According to PBE, SbAlNAs (P3m1) (remark: doubtful) has a density of states N(E) averaged over approximately EF ± 0.4 eV of 0.139 states/eV per atom.

At the r2SCAN level, PdPtTe₂S₂ (Pm) (remark: doubtful: it includes the strain energy of another functional's geometry) shows a formation energy of -0.31 eV per atom.

At the SCAN level, CaBrCl (F4̄3m) (1/1 superlattice) shows a V/N of 27.4 Å³ per atom.

According to HSE06, a 2D form of InTe (indium telluride) (double layer, 180° relative rotation, Te facing a hollow of the other layer) has a calculated band gap of 1.50 eV.

At the LDA level, a 2D form of ordered In₀.₅Ga₀.₅Se₀.₅Te₀.₅ (bilayer, one layer rotated by 180°, Se directly above In) (remark: doubtful) shows an E_vac − E_CBM of 4.68 eV.

At the PBE+D3 level, a 2D form of InSe (indium selenide) shows a valence band maximum below the vacuum level of 6.00 eV.

At the PBEsol level, ordered In₀.₂₅Ga₀.₂₅Al₀.₅As₀.₂₅P₀.₅Sb₀.₂₅ (Pm) (2/2 superlattice) shows a formation energy of -0.26 eV per atom.

At the vdW-DF-cx level, NaCl-type HfC shows a calculated band gap of 0.00 eV.

At the rigid-ion Morse (force field) level, BaSrTi2O6 (P4/mmm) (1 + 1 superlattice) shows a V/N of 12.4 Å³ per atom.

At the PBE level, ordered PbSnSTe₀.₅Se₀.₅ (Pm) (1/1 superlattice) shows an average nearest-neighbor distance around Se (CN = 6) of 3.133 Å and an average nearest-neighbor distance around Te (CN = 6) of 3.193 Å.

According to PET-OMat-S (machine-learned potential), TiTaNbC₃ (titanium tantalum niobium carbide) (P3m1) has a GH of 176.0 GPa, an E_VRH of 436.6 GPa, an elastic modulus C11 of 510.9 GPa, an elastic modulus C12 of 158.8 GPa, an elastic modulus C13 of 177.5 GPa and an elastic modulus C33 of 473.4 GPa.

According to PBEsol, a sheet of MoTe2 (two layers, turned 180°, Te over a hollow) has an E_vac − E_CBM of 3.81 eV.

At the WC level, Nb4CNO2 (R-3m) (1 + 1 superlattice) shows a density of states N(E) averaged over approximately EF ± 0.4 eV of 0.440 states/eV per atom.

At the PBE+D3(BJ) level, a sheet of SiTe2 (two layers, parallel, Te over Si) shows a lattice parameter a of 3.741 Å, a nearest-neighbor distance averaged over all atoms of 2.710 Å, a z_max − z_min of the atomic positions of 9.858 Å and an interlayer separation d (center to center) of 6.583 Å.

According to r2SCAN+rVV10, BeBrCl (Ima2) (1/1 superlattice) has a GH of 8.12 GPa, an E_VRH of 20.16 GPa and a Poisson's ratio (Hill) of 0.241.

At the SevenNet-l3i5+D3(BJ) (machine-learned potential) level, a 2D form of ordered InTe₀.₅Se₀.₅ (bilayer, one layer rotated by 180°, Se directly above In) shows an interlayer binding energy of the bilayer of 0.248 J m-2.

At the PBEsol level, Al₂YSiGe (P3m1) (3/3 superlattice) shows a formation energy of -0.43 eV per atom.

According to AM05, PdPtAu₂ intermetallic (P6̄m2) (3/3 superlattice) (remark: doubtful) has a density of states N(E) averaged over approximately EF ± 0.4 eV of 0.615 states/eV per atom.

At the PBE+D3(BJ) level, a 2D form of WSSe (double layer, 180° relative rotation, S facing a hollow of the other layer) shows an interlayer binding energy of the bilayer of 0.503 J m-2.

At the PBEsol level, chalcopyrite GaAgSe₂ (I4̄2d) (remark: doubtful: the gap is so narrow that the bands may be inverted) shows a mh* (harmonic average over directions) of 0.083 mₑ.

According to SevenNet-l3i5 (machine-learned potential), ScInGa2O6 (R3) (2 + 2 superlattice) has a formation energy of -2.15 eV per atom.

At the LDA level, ordered MoS₀.₇₅SeTe₀.₂₅ (P3m1) shows a formation energy of -0.79 eV per atom.

At the WC level, In2AlGaO6 (P-6m2) (1 + 1 superlattice) shows a calculated band gap of 1.78 eV.

According to r2SCAN, SnCsIBr₂ perovskite (P4/mmm) has an average electron effective mass of 0.09 mₑ.